1. amorphous Si3N4 with 4.3 NH2 and 4.3 NH per nm², carrying the product of N-H* + MoO2Br2 → N-MoO2Br* + HBr, reaction MoO2Br* + H2 → MoHO2* + HBr, 1.16 nm² cell, gas at 10 Pa: transition-state theory on r2SCAN+rVV10 (remark: not checked against measurements; its edge-sharing tetrahedra may be unusually reactive; one patch of a glass that a learned potential made; the adsorbed by-product has given its proton to another atom; the precursor's own reaction is doubtful; the slab has a lower form) log10(k_rev/s⁻¹) at 250 °C 8.4, Ea,des of the gaseous product at 250 °C (Arrhenius) 0.70 eV, log10 of the attempt frequency for desorption of the volatile product in s⁻¹ at 250 °C 15.6, decadic logarithm of the rate constant for release of the gaseous product from the surface in s⁻¹ at 250 °C 8.8
2. clean Ru(0001), reaction Hf(NMe2)4 → C8H23HfN4* + H* (by C-H scission; Hf(NMe2)4 = tetrakis(dimethylamido)hafnium) at a full inhibitor layer of 2,2,6,6-tetramethyl-3,5-heptanedione (enol) (bound by Hthd → C11H19O2* + ½ H2; 1.9 per nm²), lateral cell area 1.57 nm², under 10 Pa of gas: transition-state theory on optB88-vdW//r2SCAN+rVV10 (remark: not checked against measurements; a product has no bond to the surface, and might desorb; with estimated vibrations) log10(k_rev/s⁻¹) at 250 °C 8.4
3. bare W(110), reaction Mo(C6H6)2 → C12H11Mo* + H* (by C-H scission), 1.13 nm² cell, gas at 10 Pa: transition-state theory on rev-vdW-DF2//r2SCAN+rVV10 (remark: this method missed its lab check on sticking probabilities; crowded by its periodic images) log10(k_rev/s⁻¹) at 250 °C 2.3
4. methyl-terminated amorphous SiO2 with residual OH (2.8 Si-CH3 and 1.4 OH per nm²), a model of SiOCH, reaction O-H* + Al(iBu)3 → O-Al(iBu)2* + isobutane (Al(iBu)3 = triisobutylaluminium), lateral cell area 1.45 nm², under 10 Pa of gas: transition-state theory on HSE06-D3(BJ)//r2SCAN+rVV10 (remark: r2SCAN+rVV10 missed its lab check on sticking probabilities; one patch of a glass that a learned potential made; the slab may have a lower form) log10(k_rev/s⁻¹) at 250 °C -3.5, log10 of the probability of reaction per gas-surface collision at 250 °C 0.0
5. amorphous HfO2 with 6.7 OH per nm², reaction C4H10O3P* + H2O → BuPO3H2 + OH* at a full inhibitor layer of butylphosphonic acid (bound by BuPO3H2 + OH* → PC4H10O3* + H2O; 3.3 per nm²), 1.19 nm² cell, gas at 10 Pa: transition-state theory on rev-vdW-DF2//r2SCAN+rVV10 (remark: r2SCAN+rVV10 missed its lab check on layers' densities and losses; one patch of a glass that a learned potential made; the saddle may be that of another motion) log10(k_rev/s⁻¹) at 250 °C 11.7, log10 of the probability of reaction per gas-surface collision at 250 °C -14.0
6. bare (100) face of TiN, reaction [C2H3O2]* + MoOCl4 → Cl* + [C2H3O2]MoOCl3* at a full inhibitor layer of acetic acid (bound by AcOH → C2H3O2* + ½ H2; 5.6 per nm²), lateral cell area 1.78 nm², under 10 Pa of gas: transition-state theory on rev-vdW-DF2//r2SCAN+rVV10 (remark: not checked against measurements; an unconfirmed saddle; each molecule is taken to wait as the bound ion; with estimated vibrations) log10(k_rev/s⁻¹) at 400 °C -0.4
7. clean Cu(111), reaction CHO2* + H2O → HCOOH + OH* at a full inhibitor layer of HCOOH (bound by HCOOH → CHO2* + ½ H2; 6.7 per nm²), lateral cell area 1.48 nm², under 10 Pa of gas: transition-state theory on rev-vdW-DF2//r2SCAN+rVV10 (remark: r2SCAN+rVV10 missed its lab check on layers' densities and losses) log10(k_rev/s⁻¹) at 250 °C 13.0, log10 of the probability of reaction per gas-surface collision at 250 °C -2.1
8. clean Mo(110), reaction Mo(MeCp)(CO)2(NO) → O* + C8H7MoNO2* (Mo(MeCp)(CO)2(NO) = dicarbonyl(methylcyclopentadienyl)(nitrosyl)molybdenum) at a full inhibitor layer of acetic acid (bound by AcOH → C2H3O* + O* + ½ H2; 3.9 per nm²), lateral cell area 1.54 nm², under 10 Pa of gas: transition-state theory on r2SCAN+rVV10 (remark: not checked against measurements; from a constrained structure, not a true saddle; with estimated vibrations) log10(k_rev/s⁻¹) at 250 °C -11.9, log10 of the probability of reaction per gas-surface collision at 250 °C 0.0